Calculated properties

F6Hg2Nb (10-10) surface (space group P-31m), slab thickness = 4.3 Å; SevenNet-0 (machine-learned potential); surface energy σ: 0.13 J m⁻²
Au2PdSn2 (001) surface (space group C2/c), slab thickness = 9.8 Å; PET-OMat-S (machine-learned potential); surface energy σ: 0.62 J m⁻²
S4SnV (110) surface (space group Imma), slab thickness = 9.8 Å; DFT (LDA) (remark: doubtful: it includes the strain energy of another functional's geometry); surface energy σ: 0.35 J m⁻²
CsF3Na2 (010) surface (space group Immm), slab thickness = 11.4 Å; SevenNet-l3i5 (machine-learned potential); surface energy σ: 0.27 J m⁻²
GeO8Sn2Zn2 (100) surface (space group C2/m), slab thickness = 5.2 Å; AM05 (remark: doubtful: it includes the strain energy of another functional's geometry); surface energy σ: 0.36 J m⁻²
SrNi2Ga2 (space group I4/mmm), (100) surface, 12.4 Å film; DFT-PBEsol; surface energy σ: 1.13 J m⁻²
Ca3Pd2Sn3 (010) surface (space group C2/m), slab thickness = 9.2 Å; DFT-r2SCAN (remark: doubtful: the cells may differ in a second way, such as a distortion that only some of them made, so their differences needn't come from the stated change); surface energy σ: 1.00 J m⁻²
PbSe (11-20) surface (space group P63/mmc), slab thickness = 4.2 Å; DFT-PBEsol; surface energy σ: 0.27 J m⁻²